DFT results

- the reaction Ta(NH2)* → Ta* + NH2* on N-terminated ε-TaN(10-11): rev-vdW-DF2 tantalum-nitrogen distance in the activated complex (bond being broken) 3.24 Å, magnitude of the TS imaginary frequency with the slab atoms held fixed 146 cm⁻¹, q_ads(TS), net Bader charge 0.35 e, change in forward activation energy on including zero-point energy -0.03 eV